DFT results

| crystal | system | method | remark | lower bound on log10(r_uptake on Ru(0001) / r_uptake on SiO2) at 150 °C | lower bound on log10(r_uptake on Ru(0001) / r_uptake on SiO2) at 250 °C | lower bound on log10(r_uptake on Ru(0001) / r_uptake on SiO2) at 350 °C | upper bound on log10 of the uptake-rate ratio, Ru(0001) to SiO2, at 150 °C | upper bound on log10 of the uptake-rate ratio, Ru(0001) to SiO2, at 250 °C | upper bound on log10 of the uptake-rate ratio, Ru(0001) to SiO2, at 350 °C |
|---|---|---|---|---|---|---|---|---|---|
| bare Ru(0001) versus amorphous SiO2 with 4.1 OH per nm² | initial uptake of tricarbonyl(1,3-cyclohexadiene)ruthenium after the inhibitor trimethoxy(propyl)silane (100 Pa; a layer with a one-molecule gap in each cell wherever it stays), precursor at 10 Pa | transition-state theory on rev-vdW-DF2//r2SCAN+rVV10 (no better than guessing on published processes) | this method missed its lab check on sticking probabilities; first steps on ideal surfaces, not a film's selectivity; one patch of a glass that a learned potential made; the limits are for a further step that takes 1 s or no time; the slab has a lower form; this approach missed its lab check on selectivity; uptake on Ru(0001) may be too high; uptake on SiO2 may be too low | 5.1 | 5.2 | 5.3 | 14.5 | 14.6 | 12.9 |